LiAgGa2Te4 in I-4, +3.6% uniaxial strain along [110], other dimensions held; PET-OMat-S (machine-learned potential) (remark: without LO-TO splitting); highest zone-center phonon frequency: 277 cm⁻¹
Al6AsSb5 in P3m1; PET-OMAD-S (machine-learned potential) (remark: without LO-TO splitting); highest zone-center phonon frequency: 346 cm⁻¹
trigonal InAl3P3Sb in P3m1, no. 156; r2SCAN meta-GGA (remark: without LO-TO splitting); highest zone-center phonon frequency: 451 cm⁻¹
cubic Hf2MoPt in Fm-3m, no. 225; PET-OMAD-S (machine-learned potential) (remark: without LO-TO splitting); highest zone-center phonon frequency: 189 cm⁻¹
rhombohedral Mg2YN in R-3m, no. 166; PET-OMat-S (machine-learned potential) (remark: without LO-TO splitting); highest zone-center phonon frequency: 425 cm⁻¹
Pt2ZrTiS4Se4 in C2/m; BEEF-vdW (remark: without LO-TO splitting); highest zone-center phonon frequency: 302 cm⁻¹
tetragonal Cu3Al in I4/mmm, no. 139; HSE06 hybrid DFT (remark: without LO-TO splitting); highest zone-center phonon frequency: 278 cm⁻¹
tetragonal WZnAl2 in I-4m2, no. 119; r2SCAN meta-GGA (remark: without LO-TO splitting); highest zone-center phonon frequency: 366 cm⁻¹